Compound; Space group; Case; Theory; Result
Li2CaMgCl6; C2/c, monoclinic; temperature: 300; Boltzmann equation in PET-MAD, on a structure that the potential relaxed and DFT didn't; "ratio of coherences' conductivity κC to total lattice thermal conductivity at 300 K (Boltzmann equation, machine-learned force field) 32 %; four-phonon scattering fraction for heat-carrying phonons at 300 K (BTE, MLIP) 17 %; mean free path above which phonons carry half of the heat at 300 K (Boltzmann transport, machine-learned potential) 10.9 nm"
Zr2SnSb3; Pmc21; -; r2SCAN+rVV10, from the Fermi surface; average Drude plasma frequency 2.76 eV
BeP2N4; R-3; element: Be, hole: whole; r2SCAN, with a whole hole; "first inflection point of the Be K-edge with a full core hole 116.0 eV; position of the first Be K-edge XANES peak (full core hole) 116.5 eV; Be K-edge XANES first-peak cross section (full core hole) 7.12 Mb; Be K-edge XANES main peak position with a full core hole 116.5 eV"
LiSnP; P63mc, hexagonal; -; r2SCAN; "electronic part of the relative permittivity (εel) 10.39; lowest optical phonon frequency 26 cm⁻¹; frequency of the highest optical mode at the Γ point (LO–TO splitting included) 322 cm⁻¹; frequency ω for in-phase motion of lithium and its periodic copies 213 cm⁻¹"